Computed values

formula  space group  case  functional  result
tetragonal NaCo2BiO4  P4/nmm  -  DFT (r2SCAN)  maximum site-projected spin moment 2.560 Bohr magnetons
calcite-type gallium borate  -  -  HSE06@PBE  calculated VBM–CBM gap 6.12 eV
hexagonal FePtSb  P-62m  2 GPa  DFT-PBE  net spin moment 0.86 μB per atom
Sc2H3P3O9  P63/m  +3.6% biaxial strain in the (0001) plane, other dimensions held  DFT-PBE  softest optical mode frequency at q = 0 (negative if unstable) 81.89 cm⁻¹